W4Cu3 (space group Fmm2); PBE; mean density of states in a window of roughly ±0.2 eV centred on EF 0.660 states/eV per atom
AgO2 (space group Cmcm); PBE+D3(BJ); mean density of states in a window of roughly ±0.2 eV centred on EF 0.685 states/eV per atom
Ag2InSbO5 (space group P4mm); PBEsol; mean density of states in a window of roughly ±0.2 eV centred on EF 0.525 states/eV per atom
ZrSnTe4 (space group P-3m1); r2SCAN; mean density of states in a window of roughly ±0.2 eV centred on EF 0.287 states/eV per atom